Simulation summary

When a N substitutional on O in alpha-quartz SiO2 (net spin 1 μB at charge 0 and 0 μB at charge -1) is calculated with HSE06 hybrid DFT, the transition level above valence band (0/-1) is 3.75 eV and the transition level below conduction band (0/-1) is 4.08 eV.